First-principles data

According to r2SCAN, the (01-15) surface of Hf2TiN2 (space group R-3m) has a surface energy of 1.6 J/m2.
According to r2SCAN, the (110) surface of Zr8CO3 (space group C2/m) has a surface energy of 1.6 J/m2.
According to r2SCAN, the (001) surface of Co2NiGe2 (space group Pmma) has a surface energy of 1.6 J/m2.
According to r²SCAN+rVV10, the (100) surface of CdCu$_{2}$GeSe$_{2}$Te$_{2}$ (space group C2, monoclinic) (remark: may be polar) has a surface energy of 0.8 J/m2.
At the r2SCAN level, the (112) surface of Ag$_{3}$Pd (space group I4/mmm, tetragonal) shows a surface energy of 1.0 J/m2.
According to r²SCAN+rVV10, the (22-1) surface of BaAs3 (space group C2/m) has a surface energy of 0.7 J/m2.
According to r2SCAN, the (211) surface of La$_{2}$MgNi$_{2}$ (space group P4/mbm, tetragonal) (NSP calculation) has a surface energy of 0.9 J/m2.
According to r2SCAN, the (01$\bar{1}$2) surface of Co$_{4}$Ga$_{3}$Ge (space group R3, rhombohedral) has a surface energy of 1.7 J/m2.
At the r2SCAN level, the (103) surface of Zn2VO4 (space group P4122) (remark: may be polar) shows a surface energy of 1.1 J/m2.
At the r2SCAN level, the (0001) surface of CuGaZr (space group P6$_{3}$/mmc, hexagonal) shows a surface energy of 1.9 J/m2.
According to r²SCAN+U+rVV10, the (101) surface of CrO$_{6}$Zr$_{2}$ (space group P$\bar{1}$, triclinic) has a surface energy of 1.2 J/m2.
At the r2SCAN level, the (010) surface of La$_{5}$Mn$_{5}$O$_{16}$ (space group P1, triclinic) shows a surface energy of 1.2 J/m2.
At the r2SCAN level, the (011) surface of Bi$_{2}$O$_{5}$Zr (space group Pnma, orthorhombic) shows a surface energy of 0.5 J/m2.
At the RPBE level, the (100) surface of TlSe-type GaInSe$_{2}$ (space group I4/mcm, tetragonal) (remark: perhaps lowered by a distortion) shows a surface energy of 0.1 J/m2.
At the r2SCAN level, the (10$\bar{1}$0) surface of BHf$_{2}$Sn (space group P6$_{3}$/mmc, hexagonal) shows a surface energy of 1.8 J/m2.
At the r2SCAN level, the (210) surface of PTiV (space group Pnma, orthorhombic) shows a surface energy of 2.1 J/m2.